* Ge1 P1, sheet, +2.25% in-plane biaxial strain: PBEsol energy relative to the unstrained cell 9.334 meV/atom, mean in-plane stress, positive in tension 1.966 N/m
* Al5 Ta3 [Pmmm, #47], +3.6% shear deformation between [010] and [100]: PET-OMAD-S (machine-learned potential) energy relative to the unstrained cell 7.328 meV/atom, shear stress 4.107 GPa
* K2NiF4-type Sr2RuO4, -0.75% equibiaxial strain in (001): MACE-MPA-0 (machine-learned potential) energy relative to the unstrained cell 0.956 meV/atom, mean in-plane stress, positive in tension -1.487 GPa
* Al7 As6 P1 [R3m, #160], +2.4% uniaxial strain parallel to [0001]: PBE energy relative to the unstrained cell 5.065 meV/atom, uniaxial stress, positive in tension 2.945 GPa
* ordered MoSe1.5Te0.5 [P3m1, #156], +0.8% equibiaxial strain in (0001): PET-MAD-S 1.6+D3(BJ) (machine-learned potential) energy relative to the unstrained cell 1.454 meV/atom, mean in-plane stress, positive in tension 1.331 GPa
* Pt1 Se6 Sn2 [P-3m1, #164], +2.4% uniaxial strain parallel to [11-20]: LDA energy relative to the unstrained cell 3.280 meV/atom, uniaxial stress, positive in tension 1.959 GPa
* O4 Sn1 Zn2 [Pbam, #55], biaxially strained by +1% in the (001) plane, cell otherwise fixed: PBEsol energy relative to the unstrained cell 2.582 meV/atom, mean in-plane stress, positive in tension 3.495 GPa
* Ir5 Sn7 [I4mm, #107], -1.5% equibiaxial strain in (001): PET-OMAD-S (machine-learned potential) energy relative to the unstrained cell 8.401 meV/atom, mean in-plane stress, positive in tension -4.744 GPa
* Ge1 O4 Ti1 [Cmmm, #65], +1% equibiaxial strain in (100): PBE energy relative to the unstrained cell 3.087 meV/atom, mean in-plane stress, positive in tension 5.132 GPa
* O1 Zn1, +3.6% shear deformation between [0001] and [11-20]: rigid-ion Morse (force field) energy relative to the unstrained cell 2.031 meV/atom, shear stress 1.568 GPa
* Al1 Ga1 In2 O6 [R3, #146], -0.75% equibiaxial strain in (11-20): SevenNet-l3i5 (machine-learned potential) energy relative to the unstrained cell 1.089 meV/atom, mean in-plane stress, positive in tension -2.136 GPa
* ordered Cd0.25Zn0.75S [Pm, #6], -2.4% equibiaxial strain in (100): Stillinger-Weber (force field) energy relative to the unstrained cell 10.93 meV/atom, mean in-plane stress, positive in tension -3.521 GPa
* Cd4SSe2Te [Pm], +1.5% biaxial strain in the (010) plane: Stillinger-Weber (force field) energy relative to the unstrained cell 3.990 meV/atom, mean in-plane stress, positive in tension 1.463 GPa
* ordered Sn0.25Si0.25Ge0.5 [Cm, #8], -2% equibiaxial strain in (100): GFN1-xTB (tight binding) energy relative to the unstrained cell 7.759 meV/atom, mean in-plane stress, positive in tension -2.367 GPa
* Ba1 C1 Cd2 Se1 [P3m1, #156], +1% equibiaxial strain in (0001): PBE energy relative to the unstrained cell 1.268 meV/atom, mean in-plane stress, positive in tension 0.865 GPa
* Co2 Fe3 Ni7 [Pmm2, #25], +3.6% equibiaxial strain in (001): EAM (force field) energy relative to the unstrained cell 8.242 meV/atom, mean in-plane stress, positive in tension 2.405 GPa